DFT results

| compound | symmetry | case | functional | residual resistivity ρ0 [μΩ-cm] | residual resistivity per unit defect concentration [μΩ cm per % of sites] |
|---|---|---|---|---|---|
| CuAl2 | I4/mcm | random substitution of aluminum by magnesium, Al-site fraction 4%, overall site fraction 2.9/100, no phonons, direction-averaged | PBEsol + Kubo-Greenwood | 6.4 | 2.2 |